Computed values

formula	space group	case	theory	remark	γ_surf [J/m²]
HfN (hafnium nitride)	P6₃/mmc	(112̄0) surface, d_slab = 7.9 Å	r2SCAN	-	2.65
Cu₂GeSe₃	Cmc2₁	(110) surface, d_slab = 11.7 Å	r²SCAN+D3(BJ)-ATM	-	0.46
WMo intermetallic	Amm2	(010) surface, d_slab = 4.4 Å	EAM (force field)	-	2.36
InAl₄P₅ (indium aluminum phosphide)	I4̄	(100) surface, d_slab = 8.8 Å	PET-OMat-S (machine-learned potential)	-	1.41
Co2Al	Cmmm	(100) surface, 4.0 Å film	MEAM (force field)	-	2.01
RuIr₅ intermetallic	P4/mmm	(110) surface, d_slab = 7.6 Å	r2SCAN	-	3.24
AlB₂As₃	I4̄m2	(100) surface, d_slab = 5.3 Å	HSE06	doubtful: it includes the strain energy of another functional's geometry	1.15
VPt3	P63/mmc	(0001) surface, 4.5 Å film	PBEsol	-	1.91
SrScAgSeTe₂	Cmcm	(010) surface, d_slab = 14.1 Å	r²SCAN+D3(BJ)-ATM	-	0.77
Sc₃RhNi₂Sn₃ intermetallic	P6̄2m	(101̄0) surface, d_slab = 18.8 Å	PBEsol	-	1.68
CuCdGaS₃ (copper cadmium gallium sulfide)	Cm	(010) surface, d_slab = 5.7 Å	r²SCAN+SOC	doubtful: it includes the strain energy of another functional's geometry	0.50
LaCuIn intermetallic	P6̄2m	(101̄0) surface, d_slab = 19.3 Å	MACE-MPA-0 (machine-learned potential)	-	0.89